Computed values

Compound	Case	Theory	Remark	Surface energy γ (mean of both faces) [J/m2]	Energy measured from that of the bulk P21/c monoclinic structure [meV per cation]	abs. face-to-face vacuum-level offset [eV]
vacuum-separated ZrO2 (101) slab containing 7 cation planes and constructed from the nonpolar orthorhombic structure (space group Pbcn)	clean slab, indexed to a 5.0 × 5.6 × 5.2 Å bulk cell	LDA on r2SCAN+rVV10 geometries	not checked against measurements; the Pbcn crystal isn't quite a minimum	1.60	776.3	0.55